DFT results

Compound & Symmetry & System & Method & Remark & Result \\
\hline
SiGe & Pmna & +3% shear strain between [100] and [010] & PW91 & - & lowest q = 0 optical phonon frequency ν_opt (minus sign if imaginary) 71.94 1/cm \\
wurtzite InN & P63mc & - & LDA & - & lowest q = 0 optical phonon frequency ν_opt (minus sign if imaginary) 85.28 1/cm \\
rock-salt TiN & Fm-3m & -3% uniaxial strain along [001] & PET-OMat-S (machine-learned potential) & - & lowest q = 0 optical phonon frequency ν_opt (minus sign if imaginary) 469.1 1/cm \\
GaAl3N4 & P-43m & -1% biaxial strain in the (001) plane & PBEsol & - & lowest q = 0 optical phonon frequency ν_opt (minus sign if imaginary) 243.2 1/cm; average high-frequency dielectric constant 4.883 \\
β-Si3N4 & P63/m & at 5 GPa & SevenNet-l3i5 (machine-learned potential) & - & lowest q = 0 optical phonon frequency ν_opt (minus sign if imaginary) 158.0 1/cm \\
rhombohedral NiCu2Al & R3m, No. 160 & - & EAM (force field) & doubtful: it relaxed to a cell whose proportions differ from the given one's by over 8% & lowest q = 0 optical phonon frequency ν_opt (minus sign if imaginary) 61.07 1/cm \\
orthorhombic AuCuO & Cmme, No. 67 & - & PBEsol & - & lowest q = 0 optical phonon frequency ν_opt (minus sign if imaginary) 48.24 1/cm \\
trigonal AgAuBr2 & P3m1, No. 156 & - & PET-OMat-S+D3(BJ) (machine-learned potential) & - & lowest q = 0 optical phonon frequency ν_opt (minus sign if imaginary) -65.40 1/cm \\
Al4NPAs2 & Cm & - & PBE & - & lowest q = 0 optical phonon frequency ν_opt (minus sign if imaginary) 76.71 1/cm \\
W2S3Se & P3m1 & - & PBE+D3(BJ) & - & lowest q = 0 optical phonon frequency ν_opt (minus sign if imaginary) 20.00 1/cm \\
trigonal GeSi5 & P3m1, No. 156 & - & GFN1-xTB (tight binding) & - & lowest q = 0 optical phonon frequency ν_opt (minus sign if imaginary) 72.68 1/cm \\
tetragonal InGa2As3 & I-4m2, No. 119 & +1.6% biaxial strain parallel to (001), zero out-of-plane strain & PBEsol & - & lowest q = 0 optical phonon frequency ν_opt (minus sign if imaginary) 57.61 1/cm \\
rhombohedral LaGaO3 & R-3c, No. 167 & +1.5% biaxial strain parallel to (0001), zero out-of-plane strain & PBEsol & - & lowest q = 0 optical phonon frequency ν_opt (minus sign if imaginary) 29.98 1/cm \\
cubic PbAsO3 & Fm-3m, No. 225 & at 4 GPa & PBEsol & - & lowest q = 0 optical phonon frequency ν_opt (minus sign if imaginary) -131.3 1/cm \\
rhombohedral NaICl2 & R-3m, No. 166 & - & PBEsol+D3(BJ) & - & lowest q = 0 optical phonon frequency ν_opt (minus sign if imaginary) 27.86 1/cm \\
trigonal GeSSe & P3m1, No. 156 & - & rev-vdW-DF2 & - & lowest q = 0 optical phonon frequency ν_opt (minus sign if imaginary) 133.0 1/cm \\
vacancy-ordered double perovskite Cs2SnBr6 & Fm-3m, No. 225 & lattice parameters set to Cs2SnCl6 values & PET-MAD-S 1.6 (machine-learned potential) & - & lowest q = 0 optical phonon frequency ν_opt (minus sign if imaginary) 46.50 1/cm \\
MoSi2-type Hf2Cu & I4/mmm & +2.4% uniaxial strain along [001] & r2SCAN & - & lowest q = 0 optical phonon frequency ν_opt (minus sign if imaginary) 123.5 1/cm \\
D022 TaAl3 & - & - & PET-MAD-S 1.6 (machine-learned potential) & - & lowest q = 0 optical phonon frequency ν_opt (minus sign if imaginary) 179.1 1/cm \\
cubic In3BP4 & P-43m, No. 215 & - & GFN1-xTB (tight binding) & - & lowest q = 0 optical phonon frequency ν_opt (minus sign if imaginary) 50.18 1/cm \\
Cr3GaO & Pm-3m & at 5 GPa & SevenNet-l3i5 (machine-learned potential) & - & lowest q = 0 optical phonon frequency ν_opt (minus sign if imaginary) -329.1 1/cm \\
hexagonal LaIr3Si2 & P6/mmm, No. 191 & - & PBEsol & - & lowest q = 0 optical phonon frequency ν_opt (minus sign if imaginary) 69.15 1/cm \\
InAlO3 & P63/mmc & +1% biaxial strain in the (0001) plane, other dimensions held & PBEsol & - & lowest q = 0 optical phonon frequency ν_opt (minus sign if imaginary) 90.83 1/cm; average high-frequency dielectric constant 4.007; isotropically averaged refractive index n(λ → ∞) 2.002; refractive index difference ne − no -0.053 \\
HgIn2Se4 & I-4 & -0.75% biaxial strain in the (001) plane & PET-MAD-S 1.6 (machine-learned potential) & - & lowest q = 0 optical phonon frequency ν_opt (minus sign if imaginary) 41.25 1/cm \\